DFT results

We ran LDA on CoFe5 (No. 38) and found that its DOS near EF (about ±0.2 eV) is 1.294 states/eV per atom and its largest atomic spin magnetic moment is 0.053 μB. We ran r2SCAN+D3(BJ) on As2Se5 (C2/m) (on the lattice of As2Te5) and found that its DOS near EF (about ±0.2 eV) is 0.309 states/eV per atom. We ran PBEsol on HfFeMg4 (No. 216) (remark: not the ground state) and found that its DOS near EF (about ±0.2 eV) is 0.674 states/eV per atom, its spin polarization near the Fermi level is -1.97 % and its largest atomic spin magnetic moment is 2.609 μB. When Fe6CdSi (No. 166) is calculated with r2SCAN, the DOS near EF (about ±0.2 eV) is 0.600 states/eV per atom, the spin polarization near the Fermi level is -40.95 % and the largest atomic spin magnetic moment is 2.644 μB. We ran rMS-RPBEl on GePoTe (P21/m) (remark: doubtful) and found that its DOS near EF (about ±0.2 eV) is 0.397 states/eV per atom. We ran HSE12s on Mo8Cr (No. 139) and found that its DOS near EF (about ±0.2 eV) is 0.445 states/eV per atom. When Ca2MgAg4Ga3 (No. 115) is calculated with r2SCAN+rVV10, the DOS near EF (about ±0.2 eV) is 0.443 states/eV per atom. We ran r2SCAN on TiHf5NiPt (Pmm2) and found that its DOS near EF (about ±0.2 eV) is 1.109 states/eV per atom. We ran PBEsol on USbBi (No. 129) (+2.4% biaxial strain in the (100) plane) and found that its DOS near EF (about ±0.2 eV) is 2.592 states/eV per atom, its spin polarization near the Fermi level is 85.02 %, its largest atomic spin magnetic moment is 1.956 μB, its strain-induced change in total energy is 7.444 meV atom⁻¹ and its average in-plane stress (σxx + σyy)/2 (tensile > 0) is 2.013 GPa. When SrLaZn2Si2 (P-3m1) (+2.25% biaxial strain in the (0001) plane, other dimensions held) is calculated with HSE06, the DOS near EF (about ±0.2 eV) is 0.319 states/eV per atom. When Eu2Pt (No. 225) is calculated with WC, the DOS near EF (about ±0.2 eV) is 3.559 states/eV per atom, the ⟨vF⟩ is 0.543 10⁵ m/s, the spin polarization near the Fermi level is 91.16 % and the largest atomic spin magnetic moment is 6.752 μB. We ran WC on Cu3Ag2Sn (No. 38) (+1.2% uniaxial strain along [100]) and found that its DOS near EF (about ±0.2 eV) is 0.296 states/eV per atom.